Hf in place of one Ti atom 5.1 Å below the Si/Ti-terminated TiSi(210) surface, axes b < c < a | rev-vdW-DF2 (remark: this method missed its lab check on pure metals) | substitutional formation energy E_form (Hf supplied by solid hafnium, Ti removed to solid titanium) 0.11 eV
single H dopant replacing a host atom 5.4 Å under the Cu(100) surface, H relaxed to one side of the vacancy, including the energy of vacancy formation | rev-vdW-DF2 (remark: this method missed its lab check on pure metals) | ΔE_sub for H replacing Cu, gas-phase ½ H2 and solid Cu references 1.28 eV
Zn in place of one Sc atom in the top plane of the Sc-terminated ScSi(010) surface, axes c < a < b | rev-vdW-DF2 (remark: this method missed its lab check on pure metals) | substitutional formation energy E_form (Zn supplied by solid zinc, Sc removed to solid scandium) 1.97 eV | segregation energy relative to the equivalent site 4.8 Å below the surface (negative if this site is favored) -0.70 eV
TiN(100) with one Ti at 0.2 Å depth replaced by Zr | BEEF-vdW on rescaled rev-vdW-DF2 geometries (remark: the same calculation in rev-vdW-DF2 missed its lab check on pure metals) | substitutional formation energy E_form (Zr supplied by solid zirconium, Ti removed to solid titanium) -0.09 eV | segregation energy relative to the equivalent site 4.2 Å below the surface (negative if this site is favored) -0.56 eV
Y on Ti's site in amorphous Ti38B25N37, mean over sites | r²SCAN (remark: not checked against measurements; a learned potential made the glass) | substitutional energy with respect to bulk yttrium and bulk titanium 0.99 eV
substitutional F at a lattice site 1.7 Å below the ferromagnetic Ni(100) surface | rev-vdW-DF2 (remark: this method missed its lab check on pure metals; metastable, as the impurity lies over 1 eV lower away from the site) | formation energy of substitutional F on the Ni site, with μ_F from gas-phase HF − ½ H2 and μ_Ni from ferromagnetic bulk Ni 3.02 eV | segregation energy relative to the equivalent site 5.2 Å below the surface (negative if this site is favored) 0.05 eV
Rh in place of one Al atom 4.1 Å below the Al/Co-terminated CoAl(110) surface | r²SCAN+rVV10 on rescaled rev-vdW-DF2 geometries (remark: the same calculation in rev-vdW-DF2 missed its lab check on pure metals; the slab may have a lower magnetic state) | substitutional formation energy E_form (Rh supplied by solid rhodium, Al removed to solid aluminum) 2.57 eV
Sb_W in a-WSi2, site average | RPBE on r²SCAN geometries (remark: not checked against measurements; a learned potential made the glass) | substitutional energy with respect to bulk antimony and bulk tungsten 2.84 eV
Br_Ti in TiSi2(131) (C54 phase, Si/Ti termination, site depth 2.8 Å), indexed with a < b < c, Br off-site after relaxation | RPBE on rescaled rev-vdW-DF2 geometries (remark: the same calculation in rev-vdW-DF2 missed its lab check on pure metals; a host atom moved far off its site; metastable, as a structure with a displaced host atom lies over 1 eV lower) | E_f(Br_Ti) vs. HBr(g) − 0.5 H2(g) and solid Ti 5.69 eV
substitutional Rh at the Si site 0.3 Å below the Ni/Si-terminated NiSi(111) surface, cell edges b₀ < a₀ < c₀, Rh sits off the site in the optimized structure | BEEF-vdW on rescaled rev-vdW-DF2 geometries (remark: the same calculation in rev-vdW-DF2 missed its lab check on pure metals; a host atom moved far off its site) | substitutional formation energy E_form (Rh supplied by solid rhodium, Si removed to solid silicon) 0.48 eV | segregation energy relative to the equivalent site 4.9 Å below the surface (negative if this site is favored) -0.95 eV
Hf on Nb's site in amorphous NbN, mean over sites | RPBE on r²SCAN geometries (remark: not checked against measurements; a learned potential made the glass) | substitutional energy with respect to bulk hafnium and bulk niobium -0.96 eV
Rh(111) with one top-layer Rh atom replaced by Sc | BEEF-vdW on rescaled rev-vdW-DF2 geometries (remark: the same calculation in rev-vdW-DF2 missed its lab check on pure metals) | substitutional formation energy E_form (Sc supplied by solid scandium, Rh removed to solid rhodium) -2.48 eV | segregation energy relative to the equivalent site 4.3 Å below the surface (negative if this site is favored) -0.42 eV
Sc in place of one Si atom 4.5 Å below the Mo/Si-terminated tetragonal MoSi2(110) surface | rev-vdW-DF2 (remark: this method missed its lab check on pure metals) | substitutional formation energy E_form (Sc supplied by solid scandium, Si removed to solid silicon) 1.06 eV
stepped Mo(321) with one Mo atom at a depth of 0.7 Å replaced by Zr | rev-vdW-DF2 (remark: this method missed its lab check on pure metals) | substitutional formation energy E_form (Zr supplied by solid zirconium, Mo removed to solid molybdenum) -1.06 eV | segregation energy relative to the equivalent site 4.0 Å below the surface (negative if this site is favored) -0.85 eV
substitutional Si at the Ni site 4.3 Å below the Al-terminated NiAl(100) surface | RPBE on rescaled rev-vdW-DF2 geometries (remark: the same calculation in rev-vdW-DF2 missed its lab check on pure metals; the clean slab may be magnetic) | Si-on-Ni substitutional formation energy E_form with chemical potentials from the elemental solids (Ni ferromagnetic) 2.12 eV
single H dopant replacing a host atom 1.5 Å under the W(100) surface, H relaxed to one side of the vacancy, including the energy of vacancy formation | rev-vdW-DF2 (remark: this method missed its lab check on pure metals; metastable, as a structure with a displaced host atom lies over 1 eV lower) | ΔE_sub for H replacing W, gas-phase ½ H2 and solid W references 2.05 eV | segregation energy relative to the equivalent site 4.6 Å below the surface (negative if this site is favored) -1.35 eV
Ag in place of one Ru atom in the top plane of the Al/Ru-terminated RuAl(110) surface | rev-vdW-DF2 (remark: this method missed its lab check on pure metals) | substitutional formation energy E_form (Ag supplied by solid silver, Ru removed to solid ruthenium) -0.48 eV | segregation energy relative to the equivalent site 4.2 Å below the surface (negative if this site is favored) -1.10 eV
Si-terminated ZrSi2(021) slab with Nb substituted at one Si site 0.4 Å below the surface, c < a < b setting, Nb moves off the lattice site on relaxation | BEEF-vdW on rescaled rev-vdW-DF2 geometries (remark: the same calculation in rev-vdW-DF2 missed its lab check on pure metals; metastable, as a structure with a displaced host atom lies lower) | substitutional formation energy E_form (Nb supplied by solid niobium, Si removed to solid silicon) 2.21 eV | segregation energy relative to the equivalent site 5.3 Å below the surface (negative if this site is favored) -0.29 eV
substitutional Rh at the Mo site 2.4 Å below the Si-terminated Mo3Si(110) surface | RPBE on rescaled rev-vdW-DF2 geometries (remark: the same calculation in rev-vdW-DF2 missed its lab check on pure metals) | substitutional formation energy E_form (Rh supplied by solid rhodium, Mo removed to solid molybdenum) 0.29 eV | segregation energy relative to the equivalent site 4.1 Å below the surface (negative if this site is favored) -0.27 eV
La_Ta in a-Ni50Ta50, site average | RPBE on r²SCAN geometries (remark: not checked against measurements; a learned potential made the glass; only 2 sites gave a value) | substitutional energy with respect to bulk lanthanum and bulk tantalum 2.44 eV